Calculated properties

RuO<sub>2</sub> (ruthenium(IV) oxide) (space group P4<sub>2</sub>/mnm) | revPBE | spin moment of Ru 0.00 μB
layered perovskite distrontium ruthenate (space group I4/mmm) | PBE | spin moment of Ru 0.00 μB